Computed values

tetragonal Cd2Zn3Te5 [I-4m2, no. 119] by r²SCAN => ΔH_f -0.6 eV per atom